Ni₄YB (P6/mmm, hexagonal), at a pressure of 7.5 GPa
functional: vdW-DF2
electronic DOS in a window of about ±0.4 eV centered on the Fermi energy: 0.530 states/eV per atom

NiPtGe₂ (Pm, monoclinic)
functional: WC
electronic DOS in a window of about ±0.4 eV centered on the Fermi energy: 0.323 states/eV per atom

PtNi₆Ge₄ (P3m1, trigonal)
functional: SCAN+rVV10
electronic DOS in a window of about ±0.4 eV centered on the Fermi energy: 0.573 states/eV per atom

MnScSi (Pnma, orthorhombic), using the ScMnGe cell parameters
functional: r2SCAN
electronic DOS in a window of about ±0.4 eV centered on the Fermi energy: 0.666 states/eV per atom
maximum local spin moment: 3.279 Bohr magnetons